First-principles data

With r2SCAN+U, we obtain for triclinic CoCuO₇P₂ [P1] a second-order elastic constant C24 of -15.4 GPa, a second-order elastic constant C25 of 17.1 GPa, a second-order elastic constant C26 of 30.7 GPa, a second-order elastic constant C34 of -6.0 GPa, a second-order elastic constant C35 of 51.5 GPa and a second-order elastic constant C36 of 19.1 GPa.
Calculations on triclinic AsCoF₆Rb [P1] with r2SCAN+U shifted to the HSE06 gap yield an energy at which direct absorption first reaches 1 per micrometre of 5.66 eV, a calculated absorption threshold measured from the band-gap energy of 0.65 eV, an energy at which direct absorption first reaches 10 per micrometre of 6.85 eV, a direct absorption coefficient at 589 nm of 0.00 per μm and a limiting efficiency of a 0.5-micrometre-thick solar cell based on the direct absorption spectrum of 0.0 %.